First-principles data

Crystal; Symmetry; Theory; Remark; Formation energy [eV per atom]
Pb2Hg2SeTe3; R-3m; HSE06; doubtful: it includes the strain energy of another functional's geometry; -0.23